Computed values

We ran r2SCAN+rVV10 on the etch step (*O)SiF3 + HF(g) + NH3(g) → *OH + NH3(g) + SiF4(g) (HF breaking the last Si-O back bond, with NH3 as the proton's relay; once the site has reacted with 2 HF) on amorphous SiO<sub>2</sub> with 1.4 × 10¹⁴ free OH groups/cm² (initial coordination shell of the reacting Si: 3 F at 1.56, 1.57 and 1.58 Å plus 1 O at 1.59 Å, scissile bond 1.59 Å, supercell area 1.45 nm²) (remark: one patch of a glass that a learned potential made; one site of one small amorphous model; the saddle covers only a later part of the step; the surface is metastable, as it has a lower form) and found that its Si-F distance at the transition state (a bond that the reaction forms) is 1.56 Å, its N-H distance at the transition state (a bond that the reaction forms) is 1.02 Å, its O-H distance at the transition state (a bond that the reaction forms) is 1.03 Å, its scissile F–H bond length in the transition structure is 2.72 Å, its scissile N–H bond length in the transition structure is 1.62 Å and its scissile Si–O bond length in the transition structure is 2.63 Å. We ran r2SCAN+rVV10 on the etch step (*C)3Si• + CHF3(g) → (*C)3SiF + CHF2(g) (the dangling bond taking F from CHF3) on (0001)-oriented 4H-SiC in which every outermost silicon atom carries one hydrogen atom (supercell cross-section 0.98 nm²) (remark: on the hexagonally stacked one of this polytype's two terraces) and found that its Si-F distance at the transition state (a bond that the reaction forms) is 2.10 Å, its scissile F–C bond length in the transition structure is 1.66 Å and its lower bound on the magnitude of the TS imaginary frequency is 699 cm⁻¹. When the etch step (*Ge)2(*GeH)Si(OH) + HF(g) → (*Ge)(*GeH)SiF(OH) + *GeH (HF breaking the Si-Ge back bond) on Si0.5Ge0.5(100), with OH on each dimer's Si and H on its Ge, on alternate sides of the row (at the Si that starts bonded to O at 1.66, Ge at 2.38, Ge at 2.39 and Ge at 2.46 Å, whose 2.38 Å bond breaks, 1.22 nm² cell) is calculated with r2SCAN+rVV10 (remark: one random arrangement of the alloy), the Si-F distance at the transition state (a bond that the reaction forms) is 2.08 Å, the Ge-H distance at the transition state (a bond that the reaction forms) is 1.74 Å, the scissile F–H bond length in the transition structure is 1.33 Å, the scissile Si–Ge bond length in the transition structure is 2.73 Å and the lower bound on the magnitude of the TS imaginary frequency is 790 cm⁻¹.